Relaxed structures from a DFT study of TaF5 adsorbed on Al-terminated Al3Ta(110) precovered with 17.2 H per nm²

They can include metastable forms and reference structures, such as a clean host or a free molecule. Learned potentials proposed many of the starting structures, and made any amorphous part.

A slab (Al66F5H24Ta19), relaxed in rev-vdW-DF2 with the first 48 atoms held:
114
Lattice="10.8783 0 0 -2.7196 12.8247 0 0 0 27.5" pbc="T T F"
Al 1.36 2.138 6
Al 4.079 2.138 6
Al 6.799 2.138 6
Al 9.518 2.138 6
Al -1.36 6.412 6
Al 1.36 6.412 6
Al 4.079 6.412 6
Al 6.799 6.412 6
Al -1.36 10.687 6
Al 1.36 10.687 6
Al 4.079 10.687 6
Al 6.799 10.687 6
Al 0 0 7.36
Ta 2.72 0 7.36
Al 5.439 0 7.36
Ta 8.159 0 7.36
Ta 0 4.275 7.36
Al 2.72 4.275 7.36
Ta 5.439 4.275 7.36
Al 8.159 4.275 7.36
Al 0 8.55 7.36
Ta 2.72 8.55 7.36
Al 5.439 8.55 7.36
Ta 8.159 8.55 7.36
Al 1.36 2.138 8.72
Al 4.079 2.138 8.72
Al 6.799 2.138 8.72
Al 9.518 2.138 8.72
Al -1.36 6.412 8.72
Al 1.36 6.412 8.72
Al 4.079 6.412 8.72
Al 6.799 6.412 8.72
Al -1.36 10.687 8.72
Al 1.36 10.687 8.72
Al 4.079 10.687 8.72
Al 6.799 10.687 8.72
Ta 0 0 10.079
Al 2.72 0 10.079
Ta 5.439 0 10.079
Al 8.159 0 10.079
Al 0 4.275 10.079
Ta 2.72 4.275 10.079
Al 5.439 4.275 10.079
Ta 8.159 4.275 10.079
Ta 0 8.55 10.079
Al 2.72 8.55 10.079
Ta 5.439 8.55 10.079
Al 8.159 8.55 10.079
Al 9.52 2.148 11.435
Al 6.804 2.161 11.44
Al -1.355 6.408 11.442
Al 1.361 6.413 11.441
Al 4.099 6.415 11.434
Al 6.827 6.417 11.431
Al 4.085 10.685 11.43
Al 6.806 10.705 11.416
Al 1.361 2.124 11.485
Al 4.054 2.146 11.454
Al -1.362 10.67 11.507
Al 1.374 10.671 11.508
Al 5.454 0.027 12.79
Ta 8.144 0.033 12.775
Ta 0.024 4.277 12.813
Al 2.703 4.335 12.787
Al 8.186 4.281 12.826
Ta 2.768 8.513 12.846
Ta 8.121 8.533 12.794
Al 5.482 8.559 12.785
Al 8.135 12.82 12.825
Ta 5.452 4.292 12.87
Al -0.016 8.524 12.851
Ta -0.014 12.787 12.879
H 4.605 2.796 13.485
H 4.161 0.71 13.791
H 4.097 8.187 14.116
Al 6.695 10.729 14.099
Al 4.117 10.838 14.114
Al 6.916 2.067 14.201
Al 9.611 2.139 14.162
Al 1.459 2.294 14.243
Al 1.294 6.396 14.201
Al 9.481 6.424 14.179
Al 6.791 6.479 14.204
Al 4.007 6.319 14.262
Al -1.517 10.536 14.31
Al 1.447 10.522 14.285
H -0.026 9.588 14.364
H 2.232 0.735 14.485
H 0.072 11.811 14.454
H 0.064 4.178 14.634
H 5.893 4.521 14.635
H 8.49 8.796 14.581
H 2.237 8.852 14.576
H 5.391 12.718 14.594
H 2.877 11.323 15.132
H 8.304 2.62 15.248
H 5.359 10.2 15.171
H 7.842 11.266 15.16
H 0.094 1.713 15.263
H 2.859 2.788 15.288
Al 4.563 3.329 15.315
H 8.102 5.952 15.298
H 5.371 6.812 15.301
H -0.074 6.872 15.298
H 2.626 5.956 15.356
H 5.742 1.945 15.486
H 1.204 10.416 16.011
F -1.205 10.514 16.162
H 4.643 3.981 16.765
F 0.407 12.427 17.174
F 0.309 8.725 17.5
Ta 0.248 10.603 17.629
F 1.755 10.661 18.71
F -1.201 10.743 18.805

A slab (Al66F5H24Ta19), relaxed in rev-vdW-DF2 with the first 48 atoms held:
114
Lattice="10.8783 0 0 -2.7196 12.8247 0 0 0 27.5" pbc="T T F"
Al 1.36 2.138 6
Al 4.079 2.138 6
Al 6.799 2.138 6
Al 9.518 2.138 6
Al -1.36 6.412 6
Al 1.36 6.412 6
Al 4.079 6.412 6
Al 6.799 6.412 6
Al -1.36 10.687 6
Al 1.36 10.687 6
Al 4.079 10.687 6
Al 6.799 10.687 6
Al 0 0 7.36
Ta 2.72 0 7.36
Al 5.439 0 7.36
Ta 8.159 0 7.36
Ta 0 4.275 7.36
Al 2.72 4.275 7.36
Ta 5.439 4.275 7.36
Al 8.159 4.275 7.36
Al 0 8.55 7.36
Ta 2.72 8.55 7.36
Al 5.439 8.55 7.36
Ta 8.159 8.55 7.36
Al 1.36 2.138 8.72
Al 4.079 2.138 8.72
Al 6.799 2.138 8.72
Al 9.518 2.138 8.72
Al -1.36 6.412 8.72
Al 1.36 6.412 8.72
Al 4.079 6.412 8.72
Al 6.799 6.412 8.72
Al -1.36 10.687 8.72
Al 1.36 10.687 8.72
Al 4.079 10.687 8.72
Al 6.799 10.687 8.72
Ta 0 0 10.079
Al 2.72 0 10.079
Ta 5.439 0 10.079
Al 8.159 0 10.079
Al 0 4.275 10.079
Ta 2.72 4.275 10.079
Al 5.439 4.275 10.079
Ta 8.159 4.275 10.079
Ta 0 8.55 10.079
Al 2.72 8.55 10.079
Ta 5.439 8.55 10.079
Al 8.159 8.55 10.079
Al 9.516 2.131 11.434
Al -1.359 6.407 11.432
Al 4.076 6.416 11.447
Al 6.789 6.421 11.428
Al -1.361 10.665 11.441
Al 6.795 10.682 11.41
Al 1.352 2.124 11.47
Al 6.786 2.147 11.453
Al 4.069 2.151 11.51
Al 1.358 6.403 11.481
Al 1.357 10.686 11.471
Al 4.093 10.686 11.506
Ta 8.173 0.018 12.808
Al 2.78 4.248 12.798
Ta 5.481 4.325 12.823
Al 8.154 4.34 12.794
Al -0.022 8.538 12.781
Al 5.425 8.537 12.813
Ta 8.134 8.533 12.763
Ta -0.066 12.803 12.839
Al 8.133 12.796 12.8
Ta 0.019 4.264 12.858
Ta 2.694 8.558 12.874
Al 2.729 12.776 12.863
H 4.114 0.854 13.626
H 9.57 3.739 14.067
Al -1.491 10.572 14.149
Al 6.812 10.627 14.098
Al 6.789 2.135 14.158
Al 1.433 2.271 14.248
Al 1.293 6.332 14.221
Al 4.063 6.449 14.189
Al 6.779 6.471 14.166
Al 9.445 6.568 14.177
Al 9.521 1.906 14.288
Al 1.269 10.563 14.263
H 3.071 9.565 14.399
Al 4.215 11.015 14.409
H 2.603 11.733 14.376
H 2.174 0.707 14.456
H 2.511 7.817 14.527
H 0.224 12.017 14.467
H 0.486 4.635 14.599
H 5.696 4.723 14.588
H 8.304 8.639 14.578
H 5.266 12.683 14.629
Al 4.458 3.251 15.119
H 5.607 10.096 15.15
H 2.703 5.81 15.205
H -0.326 9.99 15.183
H 8.081 11.144 15.215
H 0.042 1.71 15.337
H 8.203 2.554 15.274
H 2.718 2.714 15.331
H 8.167 5.968 15.259
H -0.051 6.939 15.256
H 5.397 6.913 15.284
H 5.638 1.845 15.421
H 1.546 10.534 15.967
F 3.88 11.21 16.232
H 4.502 3.864 16.594
F 1.779 12.629 17.184
F 2.784 9.071 17.434
Ta 2.377 10.899 17.63
F 0.878 10.548 18.664
F 3.698 11.362 18.868

A slab (Al66F5H24Ta19), relaxed in rev-vdW-DF2 with the first 48 atoms held:
114
Lattice="10.8783 0 0 -2.7196 12.8247 0 0 0 27.5" pbc="T T F"
Al 1.36 2.138 6
Al 4.079 2.138 6
Al 6.799 2.138 6
Al 9.518 2.138 6
Al -1.36 6.412 6
Al 1.36 6.412 6
Al 4.079 6.412 6
Al 6.799 6.412 6
Al -1.36 10.687 6
Al 1.36 10.687 6
Al 4.079 10.687 6
Al 6.799 10.687 6
Al 0 0 7.36
Ta 2.72 0 7.36
Al 5.439 0 7.36
Ta 8.159 0 7.36
Ta 0 4.275 7.36
Al 2.72 4.275 7.36
Ta 5.439 4.275 7.36
Al 8.159 4.275 7.36
Al 0 8.55 7.36
Ta 2.72 8.55 7.36
Al 5.439 8.55 7.36
Ta 8.159 8.55 7.36
Al 1.36 2.138 8.72
Al 4.079 2.138 8.72
Al 6.799 2.138 8.72
Al 9.518 2.138 8.72
Al -1.36 6.412 8.72
Al 1.36 6.412 8.72
Al 4.079 6.412 8.72
Al 6.799 6.412 8.72
Al -1.36 10.687 8.72
Al 1.36 10.687 8.72
Al 4.079 10.687 8.72
Al 6.799 10.687 8.72
Ta 0 0 10.079
Al 2.72 0 10.079
Ta 5.439 0 10.079
Al 8.159 0 10.079
Al 0 4.275 10.079
Ta 2.72 4.275 10.079
Al 5.439 4.275 10.079
Ta 8.159 4.275 10.079
Ta 0 8.55 10.079
Al 2.72 8.55 10.079
Ta 5.439 8.55 10.079
Al 8.159 8.55 10.079
Al 6.785 2.158 11.447
Al 6.816 6.393 11.43
Al -1.355 10.659 11.43
Al 6.789 10.685 11.434
Al 1.36 2.13 11.489
Al 9.514 2.143 11.453
Al 4.079 2.157 11.485
Al -1.347 6.418 11.465
Al 1.375 6.418 11.471
Al 4.091 6.412 11.451
Al 1.36 10.667 11.46
Al 4.066 10.705 11.454
Al 5.43 0.002 12.814
Ta 8.142 0.007 12.807
Ta 5.473 4.316 12.832
Al 8.186 4.291 12.823
Al 5.491 8.491 12.783
Ta 8.163 8.538 12.782
Al 0.006 8.58 12.78
Ta -0.02 12.791 12.784
Al 8.135 12.797 12.792
Al 2.75 4.233 12.856
Ta 0.02 4.282 12.863
Ta 2.733 8.578 12.883
H 4.007 1.166 13.342
H 1.272 11.874 13.816
H 4.14 9.153 13.986
Al -1.345 10.682 14.128
Al 1.524 1.992 14.237
Al 6.805 2.128 14.165
Al 9.55 2.05 14.193
Al 4.045 6.39 14.184
Al 6.763 6.423 14.161
Al 1.34 6.479 14.198
Al 9.443 6.583 14.218
Al 6.899 10.617 14.162
Al 4.264 10.993 14.32
H 2.311 0.327 14.546
H 0.016 3.418 14.461
H -0.012 5.128 14.475
H 5.786 4.666 14.603
H 2.438 8.114 14.619
H 8.453 8.391 14.585
H 5.345 12.772 14.636
Al 1.558 10.212 14.911
Al 4.462 3.236 15.115
H -0.203 9.936 15.107
H 0.076 1.454 15.179
H 8.252 2.598 15.239
H 5.333 6.936 15.242
H -0.04 7.088 15.232
H 8.202 11.168 15.24
H 2.743 2.577 15.297
H 2.663 5.919 15.255
H 8.096 5.996 15.281
H 5.62 10.246 15.274
H 5.647 1.829 15.423
H 3.169 11.077 15.519
F 1.124 11.445 16.333
H 1.697 9.231 16.431
H 4.447 3.839 16.593
F -0.468 9.592 17.611
Ta 1.266 10.222 18.012
F 3.129 10.511 18.006
F 0.765 11.775 18.921
F 1.465 8.878 19.283

A slab (Al66F5H24Ta19), relaxed in rev-vdW-DF2 with the first 48 atoms held:
114
Lattice="10.8783 0 0 -2.7196 12.8247 0 0 0 27.5" pbc="T T F"
Al 1.36 2.138 6
Al 4.079 2.138 6
Al 6.799 2.138 6
Al 9.518 2.138 6
Al -1.36 6.412 6
Al 1.36 6.412 6
Al 4.079 6.412 6
Al 6.799 6.412 6
Al -1.36 10.687 6
Al 1.36 10.687 6
Al 4.079 10.687 6
Al 6.799 10.687 6
Al 0 0 7.36
Ta 2.72 0 7.36
Al 5.439 0 7.36
Ta 8.159 0 7.36
Ta 0 4.275 7.36
Al 2.72 4.275 7.36
Ta 5.439 4.275 7.36
Al 8.159 4.275 7.36
Al 0 8.55 7.36
Ta 2.72 8.55 7.36
Al 5.439 8.55 7.36
Ta 8.159 8.55 7.36
Al 1.36 2.138 8.72
Al 4.079 2.138 8.72
Al 6.799 2.138 8.72
Al 9.518 2.138 8.72
Al -1.36 6.412 8.72
Al 1.36 6.412 8.72
Al 4.079 6.412 8.72
Al 6.799 6.412 8.72
Al -1.36 10.687 8.72
Al 1.36 10.687 8.72
Al 4.079 10.687 8.72
Al 6.799 10.687 8.72
Ta 0 0 10.079
Al 2.72 0 10.079
Ta 5.439 0 10.079
Al 8.159 0 10.079
Al 0 4.275 10.079
Ta 2.72 4.275 10.079
Al 5.439 4.275 10.079
Ta 8.159 4.275 10.079
Ta 0 8.55 10.079
Al 2.72 8.55 10.079
Ta 5.439 8.55 10.079
Al 8.159 8.55 10.079
Al 6.786 2.17 11.437
Al -1.351 6.421 11.449
Al 4.088 6.409 11.433
Al 6.803 6.409 11.44
Al 4.084 10.688 11.419
Al 6.793 10.7 11.413
Al 1.355 2.111 11.481
Al 9.514 2.147 11.463
Al 4.07 2.159 11.515
Al 1.373 6.408 11.461
Al -1.367 10.665 11.486
Al 1.378 10.677 11.499
Al 5.471 0.033 12.798
Ta 8.157 0.036 12.773
Al 2.746 4.232 12.827
Ta 5.46 4.336 12.831
Al 8.175 4.33 12.813
Ta 2.751 8.526 12.838
Ta 8.102 8.545 12.787
Al -0.036 8.566 12.813
Al 5.469 8.566 12.782
Al 8.154 12.777 12.787
Ta 0.028 4.279 12.875
Ta -0.008 12.757 12.875
H 4.154 0.738 13.751
Al 6.78 2.163 14.148
H 4.096 8.189 14.085
Al 6.677 10.734 14.109
Al 4.105 10.837 14.123
Al 9.511 1.95 14.222
Al 1.49 2.137 14.228
Al 4.005 6.312 14.245
Al 1.309 6.518 14.206
Al 6.739 6.464 14.195
Al 9.399 6.535 14.192
Al -1.534 10.533 14.298
Al 1.452 10.488 14.299
H -0.042 9.572 14.357
H 0.128 11.772 14.435
H 2.3 0.611 14.521
H -0.488 3.527 14.453
H 0.419 4.974 14.521
H 8.401 0.161 14.585
H 5.862 4.632 14.589
H 8.524 8.735 14.569
H 2.202 8.766 14.578
Al 4.456 3.263 15.141
H 0.08 1.537 15.207
H 8.203 2.617 15.2
H -0.131 7.025 15.235
H 5.336 10.208 15.198
H 2.865 11.308 15.154
H 7.823 11.269 15.173
H 2.757 2.653 15.321
H 2.613 6.016 15.342
H 8.067 6.008 15.32
H 5.322 6.859 15.298
H 5.649 1.879 15.44
H 1.195 10.355 16.019
F -1.211 10.518 16.146
H 4.492 3.935 16.591
F 0.43 12.397 17.164
F 0.256 8.7 17.508
Ta 0.232 10.58 17.628
F 1.726 10.614 18.726
F -1.23 10.748 18.784

A slab (Al66F5H24Ta19), relaxed in rev-vdW-DF2 with the first 48 atoms held:
114
Lattice="10.8783 0 0 -2.7196 12.8247 0 0 0 27.5" pbc="T T F"
Al 1.36 2.138 6
Al 4.079 2.138 6
Al 6.799 2.138 6
Al 9.518 2.138 6
Al -1.36 6.412 6
Al 1.36 6.412 6
Al 4.079 6.412 6
Al 6.799 6.412 6
Al -1.36 10.687 6
Al 1.36 10.687 6
Al 4.079 10.687 6
Al 6.799 10.687 6
Al 0 0 7.36
Ta 2.72 0 7.36
Al 5.439 0 7.36
Ta 8.159 0 7.36
Ta 0 4.275 7.36
Al 2.72 4.275 7.36
Ta 5.439 4.275 7.36
Al 8.159 4.275 7.36
Al 0 8.55 7.36
Ta 2.72 8.55 7.36
Al 5.439 8.55 7.36
Ta 8.159 8.55 7.36
Al 1.36 2.138 8.72
Al 4.079 2.138 8.72
Al 6.799 2.138 8.72
Al 9.518 2.138 8.72
Al -1.36 6.412 8.72
Al 1.36 6.412 8.72
Al 4.079 6.412 8.72
Al 6.799 6.412 8.72
Al -1.36 10.687 8.72
Al 1.36 10.687 8.72
Al 4.079 10.687 8.72
Al 6.799 10.687 8.72
Ta 0 0 10.079
Al 2.72 0 10.079
Ta 5.439 0 10.079
Al 8.159 0 10.079
Al 0 4.275 10.079
Ta 2.72 4.275 10.079
Al 5.439 4.275 10.079
Ta 8.159 4.275 10.079
Ta 0 8.55 10.079
Al 2.72 8.55 10.079
Ta 5.439 8.55 10.079
Al 8.159 8.55 10.079
Al 6.787 2.149 11.443
Al 1.355 6.412 11.446
Al 4.092 6.401 11.425
Al 6.819 6.426 11.429
Al -1.351 10.671 11.438
Al 1.351 2.126 11.485
Al 4.058 2.134 11.453
Al 9.505 2.144 11.456
Al -1.358 6.411 11.458
Al 1.355 10.698 11.48
Al 4.072 10.684 11.471
Al 6.792 10.693 11.458
Ta 8.141 0.024 12.794
Al 2.699 4.331 12.83
Al 8.161 4.274 12.83
Ta 2.706 8.512 12.79
Ta 8.137 8.539 12.797
Al -0.028 8.554 12.816
Al 5.44 8.551 12.795
Ta -0.028 12.806 12.809
Al 8.139 12.808 12.789
Ta 0.001 4.289 12.863
Ta 5.447 4.294 12.87
Al 2.714 12.777 12.873
H 4.048 1.081 13.398
H 1.386 9.656 13.448
H 4.633 2.817 13.525
Al -1.592 10.621 14.147
Al 9.576 2.027 14.205
Al 1.559 2.071 14.216
Al 6.885 2.067 14.212
Al 1.329 6.516 14.231
Al 4.008 6.499 14.193
Al 6.749 6.483 14.187
Al 9.42 6.538 14.222
Al 3.891 10.55 14.177
Al 6.598 10.781 14.177
H -0.145 3.47 14.474
H 0.028 5.133 14.471
H 2.433 0.377 14.591
H 5.811 4.588 14.643
H 8.32 8.609 14.614
H 3.038 8.806 14.584
H 5.668 12.552 14.589
Al 0.904 11.458 14.996
H 2.728 11.354 15.088
H 0.161 1.518 15.202
H 5.265 10.178 15.211
H 7.892 11.179 15.235
H 8.313 2.597 15.285
H 2.891 2.651 15.284
Al 4.547 3.351 15.325
H 2.64 5.998 15.324
H 8.069 5.982 15.294
H 5.355 6.889 15.285
H -0.098 7.057 15.268
H -0.571 10.413 15.434
H 5.734 1.989 15.531
H 1.347 10.051 16.229
F 0.917 12.257 16.635
H 4.543 4.027 16.764
F 3.222 10.921 17.54
F -0.411 10.188 17.945
Ta 1.408 10.67 18.001
F 1.828 9.15 18.981
F 1.261 12.107 19.188

A slab (Al66F5H24Ta19), relaxed in rev-vdW-DF2 with the first 48 atoms held:
114
Lattice="10.8783 0 0 -2.7196 12.8247 0 0 0 27.5" pbc="T T F"
Al 1.36 2.138 6
Al 4.079 2.138 6
Al 6.799 2.138 6
Al 9.518 2.138 6
Al -1.36 6.412 6
Al 1.36 6.412 6
Al 4.079 6.412 6
Al 6.799 6.412 6
Al -1.36 10.687 6
Al 1.36 10.687 6
Al 4.079 10.687 6
Al 6.799 10.687 6
Al 0 0 7.36
Ta 2.72 0 7.36
Al 5.439 0 7.36
Ta 8.159 0 7.36
Ta 0 4.275 7.36
Al 2.72 4.275 7.36
Ta 5.439 4.275 7.36
Al 8.159 4.275 7.36
Al 0 8.55 7.36
Ta 2.72 8.55 7.36
Al 5.439 8.55 7.36
Ta 8.159 8.55 7.36
Al 1.36 2.138 8.72
Al 4.079 2.138 8.72
Al 6.799 2.138 8.72
Al 9.518 2.138 8.72
Al -1.36 6.412 8.72
Al 1.36 6.412 8.72
Al 4.079 6.412 8.72
Al 6.799 6.412 8.72
Al -1.36 10.687 8.72
Al 1.36 10.687 8.72
Al 4.079 10.687 8.72
Al 6.799 10.687 8.72
Ta 0 0 10.079
Al 2.72 0 10.079
Ta 5.439 0 10.079
Al 8.159 0 10.079
Al 0 4.275 10.079
Ta 2.72 4.275 10.079
Al 5.439 4.275 10.079
Ta 8.159 4.275 10.079
Ta 0 8.55 10.079
Al 2.72 8.55 10.079
Ta 5.439 8.55 10.079
Al 8.159 8.55 10.079
Al 6.776 2.151 11.444
Al 1.375 6.406 11.444
Al 4.094 6.408 11.443
Al 6.82 6.403 11.439
Al -1.342 10.687 11.438
Al 4.068 10.684 11.423
Al 6.778 10.682 11.425
Al 1.335 2.117 11.478
Al 9.503 2.116 11.468
Al 4.059 2.158 11.503
Al -1.342 6.443 11.483
Al 1.377 10.69 11.537
Al 5.403 0.001 12.796
Al 2.739 4.215 12.815
Ta 5.465 4.312 12.828
Al 8.173 4.272 12.819
Ta 2.78 8.504 12.813
Al 5.525 8.498 12.763
Al 0.06 8.618 12.813
Al 8.114 12.647 12.846
Ta -0.062 12.812 12.779
Ta 5.38 12.81 12.805
Ta 0.001 4.272 12.852
Ta 8.203 8.62 12.876
H 4.113 0.533 13.836
H 4.16 9.058 13.891
H 0.288 11.631 14.115
Al 9.475 1.975 14.191
Al 1.456 2.114 14.188
Al 6.738 2.137 14.16
Al 1.323 6.381 14.158
Al 4.043 6.35 14.164
Al 6.746 6.41 14.173
Al 9.441 6.567 14.226
Al 6.672 10.672 14.221
Al 3.957 10.899 14.237
Al -1.21 10.668 14.252
H -0.024 3.413 14.448
H 2.254 0.569 14.47
H -0.095 5.1 14.472
H 2.767 7.873 14.508
H 8.325 0.22 14.605
H 5.79 4.648 14.598
H 8.511 8.222 14.641
H 0.015 1.435 15.08
Al 4.411 3.241 15.109
H 8.192 2.618 15.195
H 2.625 5.862 15.232
H 5.325 6.939 15.222
H -0.012 7.073 15.195
Al 1.759 9.501 15.189
H 0.11 9.82 15.214
H 5.192 10.172 15.201
H 2.677 2.658 15.298
H 8.085 5.959 15.258
H 5.607 1.846 15.438
H 2.715 11.024 15.445
H 7.008 11.175 15.845
F -1.549 11.267 15.988
H 4.433 3.871 16.576
H 2.023 8.818 16.612
F 7.927 9.269 17.146
F 10.362 0.153 17.303
Ta 7.914 11.122 17.497
F 6.439 10.959 18.61
F -1.479 11.207 18.628

A slab (Al66F5H24Ta19), relaxed in rev-vdW-DF2 with the first 48 atoms held:
114
Lattice="10.8783 0 0 -2.7196 12.8247 0 0 0 27.5" pbc="T T F"
Al 1.36 2.138 6
Al 4.079 2.138 6
Al 6.799 2.138 6
Al 9.518 2.138 6
Al -1.36 6.412 6
Al 1.36 6.412 6
Al 4.079 6.412 6
Al 6.799 6.412 6
Al -1.36 10.687 6
Al 1.36 10.687 6
Al 4.079 10.687 6
Al 6.799 10.687 6
Al 0 0 7.36
Ta 2.72 0 7.36
Al 5.439 0 7.36
Ta 8.159 0 7.36
Ta 0 4.275 7.36
Al 2.72 4.275 7.36
Ta 5.439 4.275 7.36
Al 8.159 4.275 7.36
Al 0 8.55 7.36
Ta 2.72 8.55 7.36
Al 5.439 8.55 7.36
Ta 8.159 8.55 7.36
Al 1.36 2.138 8.72
Al 4.079 2.138 8.72
Al 6.799 2.138 8.72
Al 9.518 2.138 8.72
Al -1.36 6.412 8.72
Al 1.36 6.412 8.72
Al 4.079 6.412 8.72
Al 6.799 6.412 8.72
Al -1.36 10.687 8.72
Al 1.36 10.687 8.72
Al 4.079 10.687 8.72
Al 6.799 10.687 8.72
Ta 0 0 10.079
Al 2.72 0 10.079
Ta 5.439 0 10.079
Al 8.159 0 10.079
Al 0 4.275 10.079
Ta 2.72 4.275 10.079
Al 5.439 4.275 10.079
Ta 8.159 4.275 10.079
Ta 0 8.55 10.079
Al 2.72 8.55 10.079
Ta 5.439 8.55 10.079
Al 8.159 8.55 10.079
Al 6.773 2.161 11.449
Al 1.356 6.392 11.428
Al 4.073 6.415 11.442
Al -1.355 10.673 11.398
Al 6.757 10.688 11.45
Al 1.351 2.136 11.476
Al 9.502 2.136 11.469
Al 4.072 2.17 11.488
Al -1.356 6.432 11.476
Al 6.796 6.429 11.451
Al 1.35 10.653 11.459
Al 4.057 10.695 11.486
Ta 2.713 0.01 12.727
Ta 8.124 0.035 12.828
Ta -0.012 4.276 12.848
Al 2.727 4.26 12.846
Ta 5.443 4.343 12.82
Al 8.154 4.298 12.805
Ta 2.704 8.494 12.772
Al 0.012 8.596 12.809
Al 5.447 8.567 12.828
Ta 8.165 8.585 12.837
Al 8.142 12.701 12.858
Al 2.704 12.772 12.872
H 4.025 1.199 13.3
H 3.861 9.834 13.277
H 1.273 11.901 13.696
Al -1.204 10.688 14.07
Al 1.524 2.003 14.195
Al 9.501 2.058 14.183
Al 6.729 2.204 14.15
Al 1.293 6.416 14.163
Al 6.703 6.436 14.181
Al 3.999 6.491 14.17
Al 9.409 6.524 14.213
Al 6.828 10.655 14.217
H -0.053 3.406 14.444
H 2.371 0.347 14.501
H -0.047 5.08 14.476
H 8.372 0.363 14.601
H 5.794 4.678 14.586
H 8.397 8.152 14.605
H 3.031 8.317 14.559
Al 4.325 11.449 14.844
H 0.084 1.409 15.044
Al 1.639 9.631 15.026
H 5.308 10.031 15.017
Al 4.398 3.299 15.103
H 8.184 2.673 15.182
H 8.055 5.936 15.245
H -0.094 7.038 15.201
H 2.712 2.581 15.293
H 2.603 6.016 15.272
H 5.332 6.933 15.268
H -0.059 10.364 15.297
H 2.729 11.024 15.316
H 5.597 1.888 15.428
H 7.076 11.299 15.87
H 1.6 8.994 16.493
H 4.377 3.918 16.574
F 4.729 11.91 16.579
F 9.589 0.624 17.077
F 6.165 9.841 17.648
Ta 6.514 11.687 17.668
F 8.212 11.487 18.388
F 5.417 12.136 19.114

A slab (Al66H24Ta18), relaxed in rev-vdW-DF2 with the first 48 atoms held:
108
Lattice="10.8783 0 0 -2.7196 12.8247 0 0 0 27.5" pbc="T T F"
Al 1.36 2.138 6
Al 4.079 2.138 6
Al 6.799 2.138 6
Al 9.518 2.138 6
Al -1.36 6.412 6
Al 1.36 6.412 6
Al 4.079 6.412 6
Al 6.799 6.412 6
Al -1.36 10.687 6
Al 1.36 10.687 6
Al 4.079 10.687 6
Al 6.799 10.687 6
Al 0 0 7.36
Ta 2.72 0 7.36
Al 5.439 0 7.36
Ta 8.159 0 7.36
Ta 0 4.275 7.36
Al 2.72 4.275 7.36
Ta 5.439 4.275 7.36
Al 8.159 4.275 7.36
Al 0 8.55 7.36
Ta 2.72 8.55 7.36
Al 5.439 8.55 7.36
Ta 8.159 8.55 7.36
Al 1.36 2.138 8.72
Al 4.079 2.138 8.72
Al 6.799 2.138 8.72
Al 9.518 2.138 8.72
Al -1.36 6.412 8.72
Al 1.36 6.412 8.72
Al 4.079 6.412 8.72
Al 6.799 6.412 8.72
Al -1.36 10.687 8.72
Al 1.36 10.687 8.72
Al 4.079 10.687 8.72
Al 6.799 10.687 8.72
Ta 0 0 10.079
Al 2.72 0 10.079
Ta 5.439 0 10.079
Al 8.159 0 10.079
Al 0 4.275 10.079
Ta 2.72 4.275 10.079
Al 5.439 4.275 10.079
Ta 8.159 4.275 10.079
Ta 0 8.55 10.079
Al 2.72 8.55 10.079
Ta 5.439 8.55 10.079
Al 8.159 8.55 10.079
Al 9.517 2.131 11.434
Al 6.788 2.157 11.444
Al -1.359 6.418 11.442
Al 4.072 6.412 11.445
Al 6.787 6.423 11.432
Al 6.79 10.683 11.418
Al 1.35 2.111 11.484
Al 4.064 2.151 11.496
Al 1.35 6.412 11.489
Al -1.354 10.667 11.45
Al 1.364 10.694 11.519
Al 4.076 10.686 11.46
Al 5.446 0.022 12.789
Ta 8.151 0.02 12.784
Al 2.773 4.238 12.801
Ta 5.481 4.319 12.822
Al 8.157 4.341 12.798
Al 5.411 8.543 12.809
Ta 8.111 8.545 12.777
Al -0.031 8.609 12.81
Al 8.136 12.77 12.795
Ta 0.017 4.259 12.858
Ta 2.69 8.557 12.877
Ta -0.041 12.785 12.857
H 4.12 0.863 13.64
H 9.581 3.715 14.068
Al 6.728 10.646 14.137
Al 6.799 2.128 14.159
Al 1.466 2.186 14.224
Al 1.279 6.289 14.227
Al 4.051 6.426 14.175
Al 6.766 6.462 14.165
Al 9.43 6.589 14.175
Al -1.528 10.598 14.183
Al 4.109 10.915 14.2
Al 9.525 1.887 14.275
H 0.534 11.859 14.366
H 2.19 0.59 14.52
H 2.425 7.757 14.487
H 3.131 9.369 14.457
H 0.471 4.624 14.607
H 5.701 4.72 14.586
H 8.318 8.585 14.59
H 5.309 12.682 14.599
Al 1.348 10.314 14.75
Al 4.462 3.237 15.11
H 2.838 11.48 15.116
H 2.706 5.798 15.214
H -0.057 6.937 15.239
H 5.39 10.233 15.232
H 7.957 11.165 15.236
H 0.051 1.675 15.312
H 8.214 2.535 15.27
H 2.738 2.675 15.306
H 8.157 5.968 15.253
H 5.379 6.913 15.267
H 5.643 1.83 15.421
H -0.526 10.088 15.36
H 1.473 9.969 16.302
H 4.496 3.85 16.587
